Simulation summary

When ordered Cd₀.₅Hg₀.₅S (R3m) (biaxially strained by -1.2% in the (0001) plane) is calculated with PET-OMAD-S (machine-learned potential), the cell volume per atom is 25 Å3/atom.